Calculated properties

Compound & Space group & System & Theory & Remark & CBM depth below vacuum [eV] & expt. \\
\hline
CuSbS2 & C2/c & (001) face, 10.6 Å thick layer & MS-B86bl & - & 4.47 & CuSbS2 (phase not stated): electron affinity 3.43 eV (measured ionisation energy minus 300 K indirect gap, XPS and optical absorption) \\
CoTeMoO6 & - & neutral point defect v(Mo) in a sheet, 36 atoms/cell & r2SCAN+rVV10 & not the ground state; doubtful & 4.89 & - \\
BaB6 & Pm-3m & (311) face, 5.1 Å thick layer & DFT-HSE06 & - & 2.77 & - \\
SrCaZnP2 & Cmc21 & (010) face, 8.0 Å thick layer & DFT-PBEsol & - & 1.94 & - \\